DFT results

formula  symmetry  case  method  remark  result
L21 AlCu₂Sc  -  (110)-oriented surface, 8.7 Å film  GGA-PBEsol  -  WF 3.93 eV
Sc₇Si₂Te₂  Imm2  -  OFR2  -  density of states within about 0.4 eV of the Fermi energy 0.959 states/eV per atom
GaNiZr  P6̄2m  Hf substitutional on Zr (Hf_Zr), 1 in 9  HSE  -  density of states within about 0.4 eV of the Fermi energy 0.302 states/eV per atom
Mo₃TaC₂N₂  P6̄m2  (112̄0)-oriented surface, 5.8 Å film  GGA-PBEsol  -  surface energy 3.16 J/m²
Sn₇GeO₈  P4mm  Pb substitutional on Sn (Pb_Sn) (site 3 of 5), 1 in 14  HSE  -  calculated widest band gap in the vicinity of the Fermi level 0.586 eV; calculated HOMO-LUMO energy gap ΔEHL 0.586 eV
Ni₃CuY₂Ge₄  P4̄m2  Pb substitutional on Ge (Pb_Ge) (site 2 of 3), 1 in 12  GGA-PBEsol  -  energy of substitution 1.87 eV
PbCa₃H₂  Cmcm  -  HSEsol  -  calculated direct band gap 0.475 eV
FeCo2Ni2  I4mm  (110) surface, 5.2 Å film  GGA-PBEsol  -  net magnetization 1.55 Bohr magnetons per atom
Te₄O₉  R3̄  Fe substitutional on Te (Fe_Te) (6-fold site), 1 in 8  DD-PBE0  doubtful: the moment doesn't fit the electron count, so bands are partly filled on this k-mesh  calculated widest band gap in the vicinity of the Fermi level 1.415 eV; calculated HOMO-LUMO energy gap ΔEHL 0.000 eV; net spin magnetic moment per cell 3 μ_B; largest local magnetic moment (spin contribution) 2.843 μ_B
Ru6GeSi5  Pmmm  neutral Si vacancy (site 1 of 3), 24-atom cell, from the pure elements  r²SCAN  -  defect formation enthalpy ΔHf 1.32 eV
ditantalum silicide  I4/mcm  (100)-oriented surface, 6.1 Å film  HSE  -  WF 3.81 eV
SnKFI₂  P2₁/m  two-dimensional structure, 2 layers  HISS  doubtful  electron band mass 0.40 mₑ